DFT results

[RPBE//rev-vdW-DF2] reaction Ru(acac)2(CO)2(g) + 2 SiH4(g) → Ru(s) + 2 SiH3OC(CH3)(CHC(CH3)(O))(g) + 1/2 C2H4(g) + CO2(g), acac: acetylacetonate (remark: this method missed its lab check, putting depositions too far uphill): electronic reaction energy = -0.82 eV, reaction free energy with each gas at 1 bar (200 °C) = -1.13 eV, reaction free energy with each gas at 1 bar (300 °C) = -1.22 eV, reaction free energy with each gas at 1 bar (400 °C) = -1.32 eV
[rev-vdW-DF2] reaction Rh(CH2CHCHCH2)Cp(g) + 47/2 H2O2(g) → Rh(s) + 9 CO2(g) + 29 H2O(g) (remark: this method missed its lab check, putting depositions too far uphill): electronic reaction energy = -73.90 eV, reaction free energy with each gas at 1 bar (200 °C) = -82.96 eV, reaction free energy with each gas at 1 bar (300 °C) = -84.76 eV, reaction free energy with each gas at 1 bar (400 °C) = -86.51 eV
[rev-vdW-DF2] reaction 4 Zn(C2H5)2(g) + 2 MoOCl3(g) → Mo(s) + MoO2Cl2(g) + 4 Zn(C2H5)Cl(g) + 4 C2H4(g) + 2 H2(g) (remark: this method missed its lab check, putting depositions too far uphill): electronic reaction energy = -0.20 eV, reaction free energy with each gas at 1 bar (200 °C) = -3.68 eV, reaction free energy with each gas at 1 bar (300 °C) = -4.29 eV, reaction free energy with each gas at 1 bar (400 °C) = -4.89 eV